First-principles data

Formula  Theory  Interface spacing [Å]
Ir(111) on TiSi2(111) (C49 structure)  r2SCAN+rVV10  1.72
Cr(110) on Ta3N5(011)  r2SCAN+rVV10  0.95
Ru(0001) on KTaO3(110)  r2SCAN+rVV10  1.57
Cr(110) on CoSi2(110)  r2SCAN+rVV10  2.10
Ir(001) on Ta-ended Ta2N(10−11) (ε-Fe2N structure)  r2SCAN+rVV10  1.51
Sn(100) on Sc2Si2O7(111)  r2SCAN+rVV10  2.56
Pd(001) on TaC(001)  r2SCAN+rVV10  2.18
TiN(001) on PtCoO2(11−20)  r2SCAN+rVV10  1.92
Fe(110) on GaN(11−20) (wurtzite structure)  r2SCAN+rVV10  1.82
Fe(110) on LaAlO3(11−20) (rhombohedral perovskite structure)  r2SCAN+rVV10  1.50
Ni(111) on Y2SiO5(001)  r2SCAN+rVV10  2.00
Co(0001) on Ta2C(01−11)  r2SCAN+rVV10  2.06